DFT results

Q: What does r2SCAN+rVV10 give for C₁₄H₁₂Br₂N₈O₄Pd in P1̄, triclinic?
A: The average Bader volume per Pd atom is 17.2 Å3, the average Bader volume per C atom is 7.4 Å3, the average Bader volume per O atom is 18.4 Å3, the average Bader volume per N atom is 12.8 Å3, the average Bader volume per H atom is 5.4 Å3 and the average Bader volume per Br atom is 38.7 Å3.

Task: estimate the r2SCAN+U result for Br₆Cl₂FeLi₆ in I4/mmm, tetragonal.
Answer: formation energy -1.6 eV/atom

Q: What does r2SCAN+rVV10 give for Ba3Au2Zn2Sb4 in P-3m1?
A: The minimum gold–antimony bond distance d_min is 2.71 Å, the minimum zinc–antimony bond distance d_min is 2.76 Å and the minimum barium–antimony bond distance d_min is 3.48 Å.

Task: estimate the r2SCAN+rVV10 result for barium silver gold selenide (BaAgAuSe₂) in Cmme, orthorhombic.
Answer: band gap pressure coefficient -88.9 meV/GPa, calculated band gap volume deformation potential 4.73 eV, calculated derivative of the smallest direct gap with respect to ln V 4.14 eV and hydrostatic bulk modulus 53.2 GPa